With mBJ, we obtain for KLaZr2O6 [C2/m] a calculated energy gap of 5.00 eV.

Calculations on La2Lu2Te2SeS [P2/m] with DFT-r2SCAN yield a mean nearest-neighbour (NN) distance of lanthanum for a coordination number of 6 of 3.027 angstrom and a mean nearest-neighbour (NN) distance of lutetium for a coordination number of 6 of 3.033 angstrom.

Calculations on Mg₂GaAl₃O₈ [R3m, #160] with HSE06+BSE yield a reflectivity R(λ = 589 nm) of 8.012 % and an index of refraction n for 589 nm light of 1.790.

With DFT (LDA), we obtain for Cd at the Al position in Ti₆AlAs₂ [P6̄2m, #189] (16.7% Cd) an electronic DOS in a window of about ±0.4 eV centered on the Fermi energy of 0.719 states/eV per atom.

Calculations on Se substituting for P in SnPS3 [P21/c] (1 in 8) with DFT-r2SCAN (remark: doubtful: the cells may differ in a second way, such as a distortion that only some of them made, so their differences needn't come from the stated change) yield a cell length a of 6.675 angstrom, a cell parameter along the b axis of 7.665 angstrom, a cell length c of 11.83 angstrom and a change in cell volume per atom of 4.522 %.

With PET-MAD-S 1.6+D3(BJ) (machine-learned potential), we obtain for the neutral F interstitial in ordered Sn₀.₅Ge₀.₁₂₅Si₀.₃₇₅ [Amm2, #38] (32-atom cell, from the pure elements) a ΔEf of -2.57 eV.

Calculations on In at the Ti position (site 3 of 3) in PbTi₃O₇ [P2₁/m, #11] (1 in 12) with DFT-PBEsol (remark: doubtful: the moment doesn't fit the electron count, so bands are partly filled on this k-mesh) yield a total spin magnetic moment of the cell of 0.555 μ_B and a maximum local spin moment of 0.081 μ_B.

Calculations on In2Cu2Hf3Se8 [P-1] with DFT-PBEsol yield a cell length a of 3.739 angstrom, a cell parameter along the b axis of 7.353 angstrom and a cell length c of 13.13 angstrom.

Calculations on P substituting for Bi (3-fold site) in laitakarite (Bi4Se3) [R-3m] (1 in 16) with SevenNet-0 (machine-learned potential) (remark: doubtful: it includes the strain energy of another functional's geometry) yield a substitution energy E_sub of 0.78 eV.

With DFT-r2SCAN, we obtain for Ta at the Nb position (site 1 of 2) in a sheet of Nb₂Se₃ (1 in 14) (remark: doubtful) a z_max − z_min of the atomic positions of 6.822 angstrom and a doped-site bond distance d_avg, averaged over the 6 nearest neighbours of 2.599 angstrom.

With DFT-HSE06, we obtain for BiInF₆ [R3̄, #148] a calculated minimum vertical band gap of 6.098 eV.

Calculations on ε-Ti2N [P42/mnm] with DFT-HSE06 yield an electronic DOS in a window of about ±0.4 eV centered on the Fermi energy of 0.350 states/eV per atom.

Calculations on MgZnTi₂O₆ [R3, #146] with RPA@r²SCAN (remark: doubtful: it includes the strain energy of another functional's geometry) yield an E_form of -2.91 eV atom⁻¹.

With DFT (LDA), we obtain for a (100) slab of AuCu₂In₄ [C2/m, #12] (10.7 Å film) (remark: doubtful) an electronic DOS in a window of about ±0.2 eV centered on the Fermi energy of 0.416 states/eV per atom.

Calculations on Pb at the Al position in L12 Pt₃Al (1 in 8) with optB88-vdW yield an electronic DOS in a window of about ±0.4 eV centered on the Fermi energy of 0.604 states/eV per atom.

Calculations on a neutral Pt-on-S antisite (site 5 of 5) in Sn2Pt2S7Te [Cm] (24-atom cell, from the pure elements) with DFT-r2SCAN yield a ΔEf of 1.83 eV.

Calculations on P substituting for S in KHS [Cmcm] (1 in 8) with DFT-HSE06 yield a substitution energy E_sub of 2.69 eV.

Calculations on a (0001) slab of FeRh₄Si₂ [R3̄m, #166] (19.9 Å film) with DFT-HSE06 yield a net spin moment of 0.70 Bohr magnetons per atom.

With PET-OMat-S (machine-learned potential), we obtain for Sc₂Cu₄AlGa₅ [Cmmm, #65] an E_form of -0.27 eV atom⁻¹.

Calculations on a (100) slab of Co₂Pt₅Ni₃ [C2/m, #12] (8.1 Å film) with DFT-PBEsol yield a work function φ of 4.94 eV.

Calculations on a (110) slab of RbScO₂ [I4̄2d, #122] (6.3 Å film) with DFT-r2SCAN yield a calculated energy gap of 3.13 eV.

With vdW-DF3-opt2, we obtain for B₃AlNAs₃ [Amm2, #38] a calculated energy gap of 0.00 eV.

With HSE03, we obtain for Pb at the Fe position (4-fold site) in cubic iron(II,III) oxide (16.7% Pb) a total spin magnetic moment of the cell of 23.99 μ_B and a maximum local spin moment of 4.069 μ_B.

Calculations on perovskite cesium calcium hydride [Pm3̄m, #221] with DFT-r2SCAN yield a volume of 19.6 Å³/atom.